DFT results

intermetallic SrLa<sub>6</sub>In<sub>5</sub> (Immm) by r2SCAN meta-GGA => calculated electronic band gap 0.00 eV
La2IrGa10 (I4/mmm), 193Ir Mössbauer spectrum by r2SCAN meta-GGA => Ir Mössbauer isomer shift with respect to iridium metal -0.02 mm/s
intermetallic Mn<sub>2</sub>PtZn (F-43m) by r2SCAN meta-GGA => DOS(E<sub>F</sub>) (with SOC) 0.57 per eV per atom, atomisation energy per atom including spin-orbit effects 3.70 eV per atom
nickel palladium telluride NiPdTe (Pnma) by HSE06 hybrid DFT => calculated electronic band gap 0.00 eV
K4Sr(CN2)3 (Im-3m) by r2SCAN meta-GGA => calculated electronic band gap 3.95 eV
NaGaNpO5 (C2/c) by r2SCAN shifted to the HSE06 gap => static refractive index n(0) 1.96, high-frequency dielectric constant 3.86, index of refraction n for 589 nm light 2.02, long-wavelength birefringence 0.037, birefringence (λ = 589 nm) 0.050, Abbe number 23
La3FeSb (Pm-3m) by r2SCAN+rVV10 => reflectivity at 450 nm 46 %, reflectivity at 550 nm 49 %, reflectivity at 633 nm 47 %, reflectivity at 650 nm 45 %
AgGaPoSe (I2<sub>1</sub>2<sub>1</sub>2<sub>1</sub>) by r2SCAN+rVV10 => electron density-of-states effective mass 0.043 mₑ, effective density of states in the conduction band at 300 K 2.2e+17 per cm³, energy difference between the first and second conduction bands 1.86 eV, m<sub>h</sub>* 0.67 mₑ, effective hole mass for density of states calculations 1.6 mₑ, effective density of states at the valence band edge at 300 K 5e+19 per cm³